{"compound": "CsCaCoH6", "space_group": "F-43m", "method": "r²SCAN", "D_calc [g cm⁻³]": 3.29, "energy relative to competing phases [meV atom⁻¹]": 137, "cohesive energy of the solid [eV atom⁻¹]": 2.67}